[r2SCAN-D4//ωB97X-D3(BJ)] gas-phase ligand exchange WH2Cp2 + Al(CH3)2Cl → WHCp2Cl + AlH(CH3)2 (remark: not checked against measurements; the saddle lies below the separated products): activation enthalpy at 298 K (from separated reactants, singlet path) = 95.8 kJ/mol
[optB88-vdW//rev-vdW-DF2] CH3Cl adsorbed on Si-terminated TaSi2(10-12) (remark: the same calculation in rev-vdW-DF2 missed its lab check): adsorption energy (negative if bound) = -0.37 eV, formation energy (against CH4(g), HCl(g) and H2(g)) = 0.46 eV